Calculated properties

At the scattering in proportion to the density of states in r2SCAN with spin-orbit coupling level, LiBaP in P-6m2 shows a Seebeck coefficient with 10²⁰ electrons per cm³ at 600 K, with scattering in proportion to the density of states of -48 μV/K and a Seebeck coefficient with 10²⁰ holes per cm³ at 600 K, with scattering in proportion to the density of states of 82 μV/K.

According to r2SCAN meta-GGA, HoAgSiO4 in Pnma has an energy of formation of -2.78 eV per atom.

According to r2SCAN+rVV10, GdSbBr6 in R3 has a volume of 34.3 Å³ per atom.

At the r2SCAN+rVV10 level, TaNbTe2I2 in Cm shows a volume of 29.0 Å³ per atom.

According to r2SCAN, of the electrons alone, at long wavelengths, Y2TeF4 in R-3m has a refractive index of 2.196 and a birefringence of 0.185.

At the DFT (PBE) level, Hf2PdCu intermetallic in Fm-3m shows an energy of formation of -0.34 eV per atom.

At the r2SCAN+rVV10 level, cesium mercury chloride (CsHgCl3) in P4/mbm shows an energy of formation of -1.50 eV per atom.

According to DFT (PBEsol), Pd7Be intermetallic in R3 has an energy of formation of -0.09 eV per atom.

According to strained cells' stresses (r2SCAN+rVV10), RbKPtTe2 in Imm2 (temperature: 300, bands: hse06, carriers: holes, doping: 19) has a longitudinal modulus, as AMSET was given it of 43 GPa.

According to r2SCAN meta-GGA, actinium tantalum oxide (AcTaO4) in Cmc21 (spin-restricted) has a volume of 14.2 Å³ per atom.

At the HSE06 hybrid DFT level, stannite Cu2CdSiTe4 shows a volume of 28.3 Å³ per atom.

At the r2SCAN meta-GGA level, double hexagonal close-packed FeH shows a density of 6.92 g/cm³, an energy above competing phases of 71 meV/atom, a cohesive energy of 3.43 eV/atom and a states at Fermi level of 0.48 per eV per atom.

According to r2SCAN meta-GGA, LaAgZnAsP in P3m1 has a volume of 21.9 Å³ per atom.

At the HSE06 hybrid DFT level, LaHfNS2 in Pnma shows a calculated least direct gap of 1.56 eV.

According to HSE06+D3, ordered Mg0.5Cd0.5S in I-42d has a net moment of 0.00 μB per atom.

When KTaO3 (Pm-3m) is measured, the density is 7.022 g/cm³ (cubic perovskite, calculated from crystal structure). At the r2SCAN meta-GGA level, cubic perovskite KTaO3 shows a density of 7.01 g/cm³, an energy above competing phases of -92 meV/atom and a cohesive energy of 6.39 eV/atom.

According to r2SCAN meta-GGA, LiHgCd2 intermetallic in Cmcm has an energy of formation of -0.21 eV per atom.

According to r2SCAN meta-GGA, aluminum hafnium fluoride (AlHfF7) in Cmme (temperature: 300) has a lattice thermal conductivity in its best direction at 300 K by the Boltzmann equation in r2SCAN of 9.60 W/(m K), a mean lattice thermal conductivity with one isotope of each element at 300 K by the Boltzmann equation in r2SCAN of 6.67 W/(m K), a share of the heat-carrying phonons' scattering that is by four-phonon collisions at 300 K by the Boltzmann equation in r2SCAN of 15 % and a free path beyond which half of the heat is carried at 300 K by the Boltzmann equation in r2SCAN of 13.0 nm.

According to r2SCAN+rVV10, barium lead oxide (Ba3PbO4) in R3m has an energy of formation of -2.49 eV per atom.

According to r2SCAN+rVV10, potassium calcium arsenide (KCa4As3) in P4/mmm has a lowest optical vibration of -40 cm⁻¹ and a highest vibration at Γ, with the longitudinal shift of 270 cm⁻¹.

At the optB86b-vdW level, Ca3Sb2I6 in R-3m shows a net moment of 0.00 μB per atom.

According to r2SCAN+rVV10, TiTa4W intermetallic in P4/mmm has an energy of formation of 0.01 eV per atom.

At the r2SCAN+rVV10 level, LiBO2 in P21/c shows a net moment of 0.00 μB per atom.

At the r2SCAN meta-GGA level, calcium tin nitride (CaSnN2) in R-3m shows an energy of formation of -0.59 eV per atom.

At the r2SCAN meta-GGA level, CaRuAsF in P4/nmm shows a plasma energy in r2SCAN of 2.66 eV, a resistivity at 300 K of a square wire 8 nm wide in r2SCAN of 37.9 μΩ cm, a phonon-limited resistivity at 77 K by Ziman's formula in r2SCAN of 4.51 μΩ cm, a rise of the phonon-limited resistivity with temperature at 300 K in r2SCAN of 0.36 % per K, a Drude lifetime of the electrons at 300 K of 23.7 fs and a ratio of the highest to the lowest resistivity by direction in r2SCAN of 457.41.

According to r2SCAN meta-GGA, SrB2H6 in R-3 has a volume of 9.2 Å³ per atom.

At the r2SCAN meta-GGA level, LiPd2Al4 intermetallic in R-3m shows a net moment of 0.00 μB per atom.

At the PBEsol, Reuss's bound at 300 K level, YBe2 intermetallic in Fd-3m shows a Reuss bulk modulus at 300 K by PBEsol of 72 GPa.

At the r2SCAN meta-GGA level, Zn4Se2I3Br in C2 shows a least direct gap in r2SCAN, from whose bands the model starts of 2.51 eV.

At the Boltzmann equation in PET-MAD, on a structure that the potential relaxed and DFT didn't level, LiP2 in P21/c (temperature: 300) shows a mean lattice thermal conductivity at 300 K by the Boltzmann equation in a learned potential of 10.00 W/(m K), a lattice thermal conductivity in its best direction at 300 K by the Boltzmann equation in a learned potential of 12.46 W/(m K), a lattice thermal conductivity in its worst direction at 300 K by the Boltzmann equation in a learned potential of 6.71 W/(m K), a ratio of the best direction's lattice thermal conductivity to the worst's at 300 K by the Boltzmann equation in a learned potential of 1.86, a mean lattice thermal conductivity with one isotope of each element at 300 K by the Boltzmann equation in a learned potential of 10.06 W/(m K) and a mean width of the phonons, as a share of their frequency, at 300 K by the Boltzmann equation in a learned potential of 1.0 %.

According to r2SCAN+rVV10, Li6Ba2Au intermetallic in P-3m1 has a density of 3.29 g/cm³, a cohesive energy of 2.15 eV/atom and a states at Fermi level of 0.52 per eV per atom.

When Na2WO4 (Fd-3m) is measured, the static permittivity is 5.7 (ceramic, microwave frequency, cold sintered, optimized sintering and heat treatment). At the r2SCAN meta-GGA level, sodium tungsten oxide (Na2WO4) in Fd-3m shows a static permittivity of 5.6.